Computed values

| formula | case | theory | remark | lowest segregation energy, referenced to a substitutional site in bulk Ru (negative values favour segregation) [eV] |
|---|---|---|---|---|
| F impurity at the (10-12) symmetric tilt boundary with [1-210] tilt axis in hexagonal close-packed Ru | areal solute density 1/0.69 nm⁻² | DFT-r2SCAN | this method missed its lab check | -1.14 |